Computed values

According to DFT-PBEsol, the (110) surface of ZrNH in F-43m (5.3 Å film) has a computed smallest direct gap of 1.042 eV. Experimentally, bulk Rb1 Sb1 (P212121) has a band gap of 0.88 eV. According to DFT-r2SCAN, a Rb1 Sb1(001) slab in No. 19 (film thickness 12.7 Å) has a computed smallest direct gap of 1.084 eV. According to DFT-HSE06, the (010) surface of In2AlNP2 in Imm2 (9.8 Å film) has a computed smallest direct gap of 0.799 eV. At the HSE06+D3(BJ) level, a sheet of Ni1 Pt1 S4 in No. 10 (1-layer) shows a computed smallest direct gap of 1.473 eV. At the DFT-PBEsol level, the (100) surface of Ba4As2O in I4mm (5.1 Å film) shows a computed smallest direct gap of 0.827 eV. According to DFT-HSE06, H4 Na2 Pd1 in No. 139 has a computed smallest direct gap of 3.474 eV. At the r2SCAN+D3(BJ) level, Hf2 Se4 Te2 Zr1 in No. 8 (remark: doubtful: the gap is so narrow that the bands may be crossed or inverted) shows a computed smallest direct gap of 0.299 eV. At the HSE06+D3(BJ) level, a sheet of Au1 La1 S1 Te1 in No. 166 (1-layer) (remark: doubtful) shows a computed smallest direct gap of 0.479 eV.